DFT results

- antifluorite lithium telluride (111) (Fm3̄m, #225): r2SCAN+rVV10 valence band maximum below the vacuum level 4.72 eV
- Be9O6N2 (P63/mmc): r2SCAN meta-GGA calculated band gap 5.22 eV